First-principles data

Q: What does HISS give for tetragonal CrV<sub>4</sub>W<sub>3</sub> [#123]?
A: The computed energy band gap is 0.00 eV.

Task: estimate the DFT (LDA) result for Ir4SbAs3S4 [R3].
Answer: computed energy band gap 1.41 eV

Task: estimate the WC result for a (001) film of Nb2Co7 (about 12 Å thick, with Cu for the outermost Co).
Answer: computed energy band gap 0.00 eV

Q: What does DFT-HSE06 give for the (110) surface of monoclinic CaPZn [#12] (11.2 Å slab)?
A: The computed energy band gap is 0.00 eV.

Task: estimate the DFT-HSE06 result for the (100) surface of triclinic Mo<sub>13</sub>W<sub>2</sub> [#2] (10.2 Å slab).
Answer: computed energy band gap 0.00 eV

Task: estimate the DFT-HSE06 result for the (100) surface of orthorhombic B<sub>2</sub>Fe<sub>4</sub>Nb [#65] (5.0 Å slab).
Answer: computed energy band gap 0.00 eV

Task: estimate the DFT-PBEsol result for the (100) surface of tetragonal Pd<sub>2</sub>YZn<sub>4</sub> [#136] (11.0 Å slab).
Answer: computed energy band gap 0.00 eV

Q: What does DFT-r2SCAN give for the (100) surface of RuN2 [Pnnm] (6.1 Å film)?
A: The computed energy band gap is 0.00 eV.

Task: estimate the r2SCAN+rVV10 result for InSbS2 [Cm].
Answer: computed energy band gap 0.57 eV

Q: What does HISS give for the (010) surface of monoclinic SSe<sub>5</sub>Sn<sub>6</sub> [#12] (18.9 Å slab)?
A: The computed energy band gap is 0.00 eV.

Q: What does rVV10 give for a sheet of GaAlSe3 [Cmc21] (1 layer)?
A: The computed energy band gap is 1.88 eV.

Q: What does DFT-PBEsol give for triclinic As<sub>3</sub>CdSbSn<sub>2</sub>Zn [#1]?
A: The computed energy band gap is 0.00 eV.

Q: What does DFT-PBEsol give for FeNi5 [Pmmm]?
A: The computed energy band gap is 0.00 eV.

Q: What does GW (G0W0 from r2SCAN) give for a 2D sheet of rhombohedral MgTe (magnesium telluride) [#166] (2 layers thick)?
A: The computed energy band gap is 4.24 eV.
Experimentally, bulk MgTe (phase not stated) has a band gap of 3.6 eV.

Q: What does DFT-HSE06 give for the (10-10) surface of InSbTe2 [R-3m] (3.8 Å film)?
A: The computed energy band gap is 0.00 eV.

Task: estimate the DFT-HSE06 result for the (0001) surface of D024 Pt<sub>3</sub>Ti [#194] (15.7 Å slab).
Answer: computed energy band gap 0.00 eV

Q: What does SCAN give for trigonal BaO<sub>9</sub>PbSr<sub>2</sub>Zr<sub>2</sub> [#156]?
A: The computed energy band gap is 3.33 eV.

Task: estimate the DFT-PBEsol result for monoclinic Cs<sub>2</sub>HKO<sub>8</sub>Se<sub>2</sub> [#12].
Answer: computed energy band gap 3.97 eV

Q: What does HSEsol give for the (010) surface of monoclinic Al<sub>2</sub>Ca<sub>3</sub>Ga<sub>4</sub> [#12] (4.4 Å slab)?
A: The computed energy band gap is 0.00 eV.

Task: estimate the DFT-HSE06 result for a slab cut parallel to the (110) plane of Al<sub>3</sub>NbRh<sub>2</sub> (~8 Å thick, indexed on the ordered crystal's axes).
Answer: computed energy band gap 0.00 eV

Task: estimate the DFT-PBEsol result for tetragonal AuC<sub>2</sub>K [#131].
Answer: computed energy band gap 1.87 eV

Task: estimate the BEEF-vdW result for a slab cut parallel to the (11-20) plane of Ag<sub>2</sub>LaZn (~11 Å thick, indexed on the ordered crystal's axes).
Answer: computed energy band gap 0.00 eV

Q: What does DFT-HSE06 give for the (110) surface of monoclinic Cr<sub>2</sub>Mg<sub>2</sub>O<sub>7</sub> [#12] (4.9 Å slab) (remark: doubtful: the run may have ended in a false, metastable or unconverged electronic or spin state)?
A: The computed energy band gap is 0.35 eV.

Task: estimate the DFT-HSE06 result for the (010) surface of orthorhombic NaO (disodium peroxide) [#71] (9.7 Å slab).
Answer: computed energy band gap 3.02 eV

Task: estimate the DFT-HSE06 result for the (101) surface of tetragonal Sb<sub>2</sub>Ti<sub>5</sub>Zn [#140] (9.2 Å slab).
Answer: computed energy band gap 0.00 eV

Task: estimate the HISS result for the (010) surface of orthorhombic AgCa<sub>4</sub>CuN<sub>2</sub> [#38] (3.5 Å slab).
Answer: computed energy band gap 0.60 eV

Task: estimate the DFT-r2SCAN result for the (11-20) surface of hexagonal Cu<sub>2</sub>GeLa<sub>2</sub>Sn [#187] (8.8 Å slab).
Answer: computed energy band gap 0.00 eV

Q: What does HSEsol give for the (100) surface of Sc5Sb4S [I4/mmm] (6.0 Å film)?
A: The computed energy band gap is 0.00 eV.

Task: estimate the DFT-HSE06 result for the (010) surface of monoclinic BaTiO<sub>3</sub> (barium metatitanate) [#15] (10.8 Å slab).
Answer: computed energy band gap 5.11 eV
As measured, bulk BaTiO3 (perovskite, P4mm) has a band gap of 3.22 eV.

Q: What does r2SCAN+SOC give for the (110) surface of orthorhombic Au<sub>4</sub>Si [#20] (14.0 Å slab)?
A: The computed energy band gap is 0.00 eV.

Q: What does DFT-HSE06 give for orthorhombic NiScSi<sub>3</sub> [#65]?
A: The computed energy band gap is 0.00 eV.

Task: estimate the HSE12 result for the (100) surface of tetragonal CaPRu [#129] (12.1 Å slab).
Answer: computed energy band gap 0.00 eV